DFT results

compound; functional; remark; distance to the closest H atom at the energetically most favorable site [Å]; height above the topmost atom of the clean surface at the most stable adsorption site [Å]; atoms-in-molecules (AIM) charge at the lowest-energy site [e]; unsigned Hirshfeld spin moment of the adatom in its ground-state adsorption site [μ_B]
one Bi atom adsorbed on θ-TaN(0001) with NH occupying every site of the next N layer; rev-vdW-DF2; "it has partly or wholly broken a bond of the surface; an idealized termination"; 1.85; 1.09; 0.68; 0.23